DFT (r2SCAN) run on YMnGe2 (Cmcm) finished: magnetic moment = 0.00 μB per atom